| Formula | Space group | Case | Theory | Remark | Result |
|---|---|---|---|---|---|
| bulk TiO2 | P42/mnm | etch reaction TiO2(s) + 4 CH3OH(g) → Ti(OCH3)4(g) + 2 H2O(g) | ωB97M-V//r2SCAN+rVV10 | only r2SCAN+rVV10 has a lab check's verdict | overall reaction energy, normalized per atom removed 1.00 eV |
| NH3 on fluorinated monoclinic ZrO2(001) with F_br at 7.5 nm⁻² | - | coverage 0.93 per nm², intact | r2SCAN+rVV10 | - | shortest bond from adsorbate N to surface Zr 2.37 Å; d_min(H···O) for N-H···O hydrogen bonds donated by the adsorbate 2.20 Å; largest Δd(N-H) on adsorption 0.008 Å |
| adsorbed Si2H6 on hydroxylated hexagonal-phase La2O3(0001) with a hydroxyl density of 10.0 OH nm⁻² | - | coverage 0.83 per nm², intact | r2SCAN+rVV10 | one of several forms of this termination; the surface is metastable, as it has a lower form | distortion energy of the surface on adsorption 0.02 eV; ΔE_def of the adsorbate 0.01 eV; ΔE_int of the deformed adsorbate and slab -0.58 eV; adsorption energy contribution from nonlocal vdW correlation -0.31 eV |
| NiSb3 | Im-3 | r2SCAN structure | r2SCAN + Boltzmann transport with a constant mean free path | this method missed its lab check | single-band carrier concentration at 295 K from the absolute value of the mean RH 0.836 ×10²² cm⁻³; μH/λ at 295 K (mean free path λ in nm) 4.33 cm2/V·s |
| the gas-phase reaction MoBr5 + SiH4 → MoHBr4 + SiH3Br | - | - | transition-state theory on PBE0-D3(BJ) | not checked against measurements | lg(k′/s⁻¹) at 200 °C and 100 Pa coreactant partial pressure, pseudo-first-order -2.5; lg(k′/s⁻¹) at 300 °C and 100 Pa coreactant partial pressure, pseudo-first-order -1.6; lg(k′/s⁻¹) at 400 °C and 100 Pa coreactant partial pressure, pseudo-first-order -1.1 |
| L12 scandium trialuminide | Pm-3m | Co on the Al site (CoAl) | DFT-r2SCAN | not checked against measurements | V_rel -5.1 Å^3; site-projected magnetic moment at the solute, μ_solute 1.5 μB; ΔM_tot (defective minus pristine cell) 1.5 μB; lowest (most negative or least positive) strain derivative of the formation energy among defect orientations, (001) biaxial tension 44 meV/%; largest (most positive or least negative) strain derivative of the formation energy among defect orientations, (001) biaxial tension 53 meV/%; lowest slope of formation energy vs. tensile strain among defect orientations, uniaxial stress along [100] 15 meV/% |
| a-InGaZnO (In:Ga:Zn = 1:2:1) | - | O atom (bonded to 3 Ga; 3.09 Å from the defect) at interstitial H (charge -1; as a hydroxyl; nearest metals Zn at 2.4 Å, Ga at 2.5 Å, Zn at 2.6 Å, Ga at 2.7 Å and Zn at 2.7 Å) | DFT-r2SCAN | such values missed their lab check; a learned potential made the glass; it may ionize in a larger cell; metals trap two of the electrons, and in HSE06 such forms are almost never as stable as charge +1 | ¹⁷O C_Q 5.29 MHz; electric-field-gradient (EFG) asymmetry η 0.39 |
| gas-phase reaction Zr(NMe2)3(acac) → Zr(NMe2)2(acac) + NMe2 | - | acac: acetylacetonato | r2SCAN-D4//PBE0-D3(BJ) | not checked against measurements | bond dissociation enthalpy, ΔH_298 268.9 kJ/mol |
| 3C-SiC | F-43m | N on C's site next to a vacancy of C, 3C polytype, charge 0, spin 1/2, about Cs symmetry, nucleus: Si with 4 C at 1.88 to 1.89 Å, 3.06 Å from the atom with the most spin, mean of 2 alike | PBEsol on HSE06 geometries | - | spin density integrated over the atom's Voronoi cell 0.013 electrons |
| hydrolysis of the Si-Si bond in Si(SiH3)2(OH)-SiH3 (a cluster model of silicon) in aqueous solution | - | 4 further explicit waters, in pure water, associative path | ωB97M-V/SMD//B3LYP-D4 | this method missed its lab check | electronic energy change on forming the reactant complex from the isolated reactants -39.7 kJ/mol; TS1 electronic energy relative to infinitely separated reactants (Si-O bond forming, 2 H transfers) 39.1 kJ/mol; Eel(INT1, adduct) − Eel(separated reactants) 29.1 kJ/mol; electronic energy of the second saddle point (H transfer) relative to the separated-reactant asymptote 42.2 kJ/mol; electronic energy of the adduct intermediate IM2 with respect to the separated reactants 35.9 kJ/mol; electronic energy of the third transition state relative to the separated reactants (Si-Si breaks and H transfer) 51.9 kJ/mol |
| bare W(110) surface | - | Mo(CO)6 adsorbed on a full inhibitor layer of (dimethylamino)trimethylsilane (bound by SiMe3(NMe2) → SiC5H14N* + ½ H2; 2.0 per nm²), 1.48 nm² cell, gas at 10 Pa | transition-state theory on r2SCAN+rVV10 | not checked against measurements; it binds more strongly between the inhibitors; with estimated vibrations | log10 θ_mol,eq (fractional, non-reactive) at 250 °C -8.8 |
| boron nitride (BN) | F-43m | N self-interstitial (N_{i}), charge +1, spin 1, about D2d symmetry, nucleus: B with 4 N at 1.55 to 1.59 Å, 2.87 Å from the atom with the most spin, mean of 8 alike | DFT-HSE06 | - | nuclear quadrupole coupling constant of ¹¹B -0.29 MHz; EFG asymmetry (Vxx − Vyy)/Vzz 0.64; spin density integrated over the atom's Voronoi cell 0.000 electrons; p contribution to the site's PAW-sphere spin magnetisation -0.001 electrons |
| gas-phase metathesis of SiH3N(CH3)2 with Zn(C2H5)2 yielding SiH2(CH2CH3)(N(CH3)2) and ZnH(C2H5) | - | - | CCSD(T)//ωB97X-D3(BJ) | not checked against measurements | enthalpy of reaction at 298 K -20.2 kJ/mol |
| indium zinc oxide (amorphous, 1 In per 1 Zn) | - | Zn atom (with a share of the trapped electrons; neighbours O at 2.02, 2.02 and 2.05 Å; nearest metal In at 2.71 Å; 1.7 Å from the defect) at an O vacancy (charge 0; the missing O was bonded to 2 In and 3 Zn; nearest metals Zn at 1.7 Å, In at 2.0 Å, Zn at 2.2 Å, Zn at 2.6 Å and In at 2.6 Å) | DFT-r2SCAN | such values missed their lab check; a learned potential made the glass | electric quadrupole interaction constant C_Q(⁶⁷Zn) 14.3 MHz; electric-field-gradient (EFG) asymmetry η 0.71 |
| gallium antimonide (GaSb) | - | Cl on the Sb site (ClSb) | r2SCAN+rVV10 | this charge state isn't settled | net atomic charge of Cl from Bader analysis, defect charge state +2 -0.66 e; net atomic charge of Cl from Bader analysis, defect charge state 0 -0.70 e; net atomic charge of Cl from Bader analysis, defect charge state -2 -0.73 e |
| gas-phase reaction MoCl5 + NH3 → MoCl4(NH2) + HCl | - | - | ωB97M-V//PBE0-D3(BJ) | not checked against measurements | reaction enthalpy at 298 K -22.2 kJ/mol; ΔrG (298 K, 1 bar) -21 kJ/mol; ΔrG (500 K, 1 bar) -21 kJ/mol; ΔrG (700 K, 1 bar) -22 kJ/mol |